Computed values

optB88-vdW//rev-vdW-DF2 gives the reaction Co(iPr-amd)2(g) + 2 SiH4(g) → CoSi2(s) + 2 CH3CH(CH3)NC(CH3)NC(CH3)CH3(g) + 5 H2(g) (iPr-amd: N,N'-diisopropylacetamidinate) (remark: this method missed its lab check, putting depositions too far uphill) a ΔEel for the reaction of -0.80 eV, a ΔG at 200 °C with each gas at 1 bar of -3.80 eV, a ΔG at 300 °C with each gas at 1 bar of -4.34 eV and a ΔG at 400 °C with each gas at 1 bar of -4.89 eV.
RPBE//rev-vdW-DF2 gives the reaction Cu(hfac)(cod)(g) + 1/2 H2(g) → Cu(s) + Hhfac(g) + cod(g) (Hhfac: hexafluoroacetylacetone (enol), cod: 1,5-cyclooctadiene, hfac: hexafluoroacetylacetonate) (remark: this method missed its lab check, putting depositions too far uphill) a ΔEel for the reaction of -0.27 eV, a ΔG at 200 °C with each gas at 1 bar of -0.74 eV, a ΔG at 300 °C with each gas at 1 bar of -0.85 eV and a ΔG at 400 °C with each gas at 1 bar of -0.95 eV.